Ga vacancy near the Al2O3/As-terminated In0.5Ga0.5As(001) interface, 5.4 Å into the In0.5Ga0.5As from interface 2, the lower As-terminated (001) face of In0.5Ga0.5As against Al2O3, at a site bonded to 4 As by HISS (remark: one site in one model; a metastable level in HSE06; the defect moves or rebonds away from this site; includes a wider rearrangement of the stack; not converged with the cell's size; the same calculation in HSE06 missed its lab check) => transition level above valence band of In0.5Ga0.5As (+1/0) 0.80 eV